Calculated properties

The etch step (*Si)2(*SiCl)SiCl + Br2(g) → (*Si)2SiBrCl + *SiBrCl (Br2 breaking the Si-Si dimer bond) on Si(100)-(2×1), with one Cl on each dimer atom (1.18 nm² cell) was studied in RPBE//r2SCAN+rVV10 (remark: r2SCAN+rVV10 missed its lab check on barriers; a lower path may exist), where its activation barrier (from the adsorbed state) equals 1.42 eV and its transition-state energy (relative to the separated reactants) equals 1.55 eV.

Within RPBE//r2SCAN+rVV10, the ligand transfer F* + Si(CH3)3(NMe2) → NMe2* + SiF(CH3)3, which hands NMe2 to a top Si atom (originally bonded to 3 O and 1 F) on am-SiO₂ with 4.1 F per nm² of surface (periodic surface cell, 1.45 nm² in area) (remark: r2SCAN+rVV10 missed its lab check on barriers; a higher saddle may lie on the way; one patch of a glass that a learned potential made; the surface is metastable, as it has a lower form) is found to have an activation barrier (from the adsorbed state) of 1.32 eV, a transition-state energy (relative to the separated reactants) of 1.85 eV, a reverse barrier (from the adsorbed products) of 1.32 eV and an overall barrier (largest rise from any state to a later one, desorption included) of 1.85 eV.

The reaction O-Ti(OMe)3* + H2O → O-Ti(OH)(OMe)2* + MeOH (co-reactant's ligand exchange; following O-H* + Ti(OMe)4 → O-Ti(OMe)3* + MeOH; the grafted Ti is bonded to one O and one OH of the surface) on anatase TiO₂(001) surface hydroxylated with 4.7 singly coordinated (terminal) OH per nm² (slab model with a 1.28 nm² lateral cell) was studied in RPBE//r2SCAN+rVV10 (remark: r2SCAN+rVV10 missed its lab check on barriers; a higher saddle may lie on the way; the barrier may be largely the molecule's release from another site; the saddle covers only a later part of the step), where its activation barrier (from the adsorbed state) equals 0.19 eV, its transition-state energy (relative to the separated reactants) equals 0.09 eV and its overall barrier (largest rise from any state to a later one, desorption included) equals 0.19 eV.

Within r2SCAN+rVV10, the reaction H2S → SH* + H* (dissociative adsorption) on clean InAs(110) (slab model with a 1.57 nm² lateral cell) (remark: this method missed its lab check on barriers) is found to have an activation barrier (from the adsorbed state) of 0.88 eV, a transition-state energy (relative to the separated reactants) of 0.09 eV and a reverse barrier (from an intermediate) of 0.18 eV.

The ligand transfer F* + Si(CH3)3(NMe2) → NMe2* + SiF(CH3)3, which hands NMe2 to the added Zr atom (originally bonded to 6 F) on (100) surface of β-ZrF₄ with one ZrF₄ unit added (periodic surface cell, 1.54 nm² in area) was studied in ωB97M-V//r2SCAN+rVV10 (remark: r2SCAN+rVV10 missed its lab check on barriers; a lower path may exist), where its activation barrier (from the adsorbed state) equals 1.22 eV, its transition-state energy (relative to the separated reactants) equals -0.22 eV, its reverse barrier (from the adsorbed products) equals 0.88 eV and its overall barrier (largest rise from any state to a later one, desorption included) equals 1.36 eV.

The reaction Ge-Se + H2S → Ge-SH + H-Se of one molecule with one Ge-Se bond in GeSe₂ (amorphous) (mean of representative bonds, n = 3) was studied in rev-vdW-DF2 on r2SCAN+rVV10 geometries (remark: barely checked against measurements; a learned potential made the glass; probably about 0.2 eV too low, to judge by coupled cluster on molecules), where its activation barrier (from the molecule's lowest state beside the bond) equals 0.61 eV.

Within HSE06-D3(BJ)//r2SCAN+rVV10 with a CCSD(T) cluster correction, the etch step (*Ge)GeH2Cl → *GeCl + GeH2(g) (GeH2 leaving) on Ge(111), with one H on each top Ge atom (1.25 nm² cell) (remark: r2SCAN+rVV10 missed its lab check on barriers; the products lie above the transition state; the saddle covers only part of the step) is found to have an activation barrier of 1.78 eV and an overall barrier (largest rise from any state to a later one, desorption included) of 2.23 eV.

The ligand transfer F* + AlCl(CH3)2 → Cl* + AlF(CH3)2, which hands Cl to a top Si atom (originally bonded to 3 N and 1 F) on β-Si₃N₄(0001) at a coverage of 6.0 F nm⁻² plus 6.0 NH nm⁻² (periodic surface cell, 1.50 nm² in area) was studied in ωB97M-V//r2SCAN+rVV10 with a CCSD(T) cluster correction (remark: r2SCAN+rVV10 missed its lab check on barriers; a higher saddle may lie on the way), where its activation barrier (from the adsorbed state) equals 1.67 eV, its transition-state energy (relative to the separated reactants) equals 0.76 eV and its overall barrier (largest rise from any state to a later one, desorption included) equals 1.67 eV.

The etch step F2(g) → F (on a further Ge and a further Ge) + F (on the site's neighbour Ge), with the surface's Ge-Ge parted (the first reaction of F2 near the Si-Ge back bond of (*Ge)(*GeF)(*Si)SiF) on (100)-oriented Si₀.₅Ge₀.₅ with a 2×1 surface whose dimer atoms each carry one F (near the site: one Ge that starts bonded to Si at 2.39, Ge at 2.44, Ge at 2.44 and Ge at 2.45 Å, 1.22 nm² cell) was studied in rev-vdW-DF2//r2SCAN+rVV10 (remark: r2SCAN+rVV10 missed its lab check on barriers; another bond may react more easily; one random arrangement of the alloy), where its activation barrier (from the adsorbed state) equals 0.01 eV, its transition-state energy (relative to the separated reactants) equals -0.21 eV, its reverse barrier equals 4.40 eV and its overall barrier (largest rise from any state to a later one) equals 0.01 eV.

The reaction O-H* + AlMe3 → O-AlMe2* + CH4 (first ligand exchange) on hydroxyl-terminated β-Ga₂O₃(010), 5.8 terminal OH and 5.8 bridging OH per nm² (slab model with a 1.37 nm² lateral cell) was studied in ωB97M-V//r2SCAN+rVV10 (remark: r2SCAN+rVV10 missed its lab check on barriers), where its activation barrier (from the adsorbed state) equals 0.67 eV, its transition-state energy (relative to the separated reactants) equals -0.86 eV and its reverse barrier (from the adsorbed products) equals 2.40 eV.

The reaction F* + H* → HF (ligand's removal by adsorbed hydrogen; following HF → F* + H*) on clean (0001) surface of Co (slab model with a 0.84 nm² lateral cell) was studied in rev-vdW-DF2//r2SCAN+rVV10 (remark: not checked against measurements), where its activation barrier equals 1.24 eV and its reverse barrier (from the adsorbed products) equals 0.47 eV.

Within HSE06-D3(BJ)//r2SCAN+rVV10, the reaction O-H* + InMe3 → O-InMe2* + CH4 (first ligand exchange) on α-Al₂O₃(0001) hydroxylated to 5.1 terminal OH/nm² and 5.1 bridging OH/nm² (simulation box cross-sectional area: 1.37 nm2) (remark: r2SCAN+rVV10 missed its lab check on barriers) is found to have an activation barrier (from the adsorbed state) of 0.60 eV, a transition-state energy (relative to the separated reactants) of -0.33 eV and a reverse barrier (from the adsorbed products) of 1.69 eV.